Calculated properties

According to r2SCAN, NiO [Cmce] (using the CuO cell parameters) has a mean distance to the nearest neighbour of 1.999 Å and a mean distance from the Ni site to its 4 nearest neighbours of 2.023 Å. According to r2SCAN, Nb$_2$BiN$_6$ [C2/m] has a density of 6.412 g/cm³, a mean distance to the nearest neighbour of 2.033 Å, a lattice constant a of 10.81 Å, a lattice constant b of 3.690 Å, a lattice constant c of 7.046 Å and a β of the conventional cell of 118.0 °. At the HSE06+D3(BJ) level, CdGeTeO6 [P-31m] (-1% biaxial strain in the (0001) plane) shows a calculated band gap of 0.0 eV. At the MACE-MPA-0 (machine-learned potential) level, Pb3SnO [Pm-3m] shows a lowest optical phonon at the zone centre (negative if imaginary) of -53.38 cm⁻¹. At the r2SCAN level, UNi$_2$P$_2$ [I4/mmm] (+0.75% uniaxial strain parallel to [110]) shows a density of states within about 0.2 eV of the Fermi level of 0.758 states/eV per atom, a spin polarisation near the Fermi level of 42.29 % and a largest spin moment on one atom of 2.118 μB. According to HSE06, Ni3Al [Cmmm] has a volume of 11 Å³ per atom. At the LAK level, MgCd$_3$ [Pmmn] shows a density of states within about 0.2 eV of the Fermi level of 0.244 states/eV per atom. According to r2SCAN, VPt$_4$ [C2/m] has a density of states within about 0.4 eV of the Fermi level of 1.094 states/eV per atom and a highest zone-centre vibration of the computed cell of 198.2 cm⁻¹. According to r2SCAN, MgCoIrSn [F-43m] (using the MgRuIrSn cell parameters) has an elastic constant C12 of 108.3 GPa, an elastic constant C44 of 90.53 GPa, a largest spin moment on one atom of 1.418 μB, a Poisson's ratio (Hill average) of 0.302, a longitudinal speed of sound in a polycrystal of 4.434 km/s and a transverse speed of sound in a polycrystal of 2.360 km/s. According to HSE06, Lu$_4$InGaN$_2$ [P-6m2] has a formation energy of -1.1 eV per atom. At the PET-MAD-S 1.6 (machine-learned potential) level, Sr$_3$Li$_2$Zn$_2$As$_4$ [P-3m1] shows a lowest optical phonon at the zone centre (negative if imaginary) of 39.98 cm⁻¹. According to PET-OMat-S (machine-learned potential), MgSnC2N4 [R-3m] has a shear modulus (Hill average) of 11.23 GPa, a Young's modulus (Hill average) of 31.97 GPa, an elastic constant C11 of 67.97 GPa, an elastic constant C12 of 54.46 GPa, an elastic constant C13 of 59.47 GPa and an elastic constant C33 of 219.3 GPa.